{"compound": "RuTiSr₃O₇", "space_group": "I4mm", "system": "(103) slab, TiO-terminated, with O beneath", "method": "DFT-r2SCAN", "work function Φ [eV]": 3.12}
{"compound": "Cr8P5", "space_group": "Amm2", "system": "(031) surface, ending in P over Cr2P2", "method": "DFT-r2SCAN", "work function Φ [eV]": 4.85}
{"compound": "Ca9Sn3N2", "space_group": "P-3m1", "system": "(10-10) surface, ending in half a plane of CaSn over 2 Ca", "method": "DFT-r2SCAN", "work function Φ [eV]": 3.29}
{"compound": "AlHfAu₂", "space_group": "Fm3̄m", "system": "(100) slab, HfAl-terminated, with 2 Au beneath", "method": "DFT-r2SCAN", "work function Φ [eV]": 3.92}
{"compound": "Pd2AuBi", "space_group": "Fm-3m", "system": "(110) surface, ending in Pd2AuBi over Pd2AuBi", "method": "DFT-r2SCAN", "work function Φ [eV]": 4.64}
{"compound": "Y₅PTe₅", "space_group": "C2/m", "system": "(201̄) slab, Y-terminated, with 3 Te beneath", "method": "r2SCAN+rVV10", "work function Φ [eV]": 3.69}
{"compound": "SnNiY", "space_group": "Pnma", "system": "(001) slab, Y-terminated, with NiSn beneath", "method": "DFT-r2SCAN", "work function Φ [eV]": 3.16}
{"compound": "La3Te4", "space_group": "I-43d", "system": "(110) surface, ending in La over Te", "method": "r2SCAN+rVV10", "work function Φ [eV]": 2.45}